Formula; System; Theory; Remark; Result
gaseous PtMe3(NH2); name: amidotrimethylplatinum; CCSD(T)//ωB97X-D3(BJ); "not checked against measurements; lacks the spin-orbit correction"; vertical detachment energy of the anion 3.30 eV
gaseous Fe(CO)5; name: pentacarbonyliron; PBE0-D3(BJ)//ωB97X-D3(BJ); "not checked against measurements; another form is lower in this method"; VDE (fragmented anion, loosely held together) 2.91 eV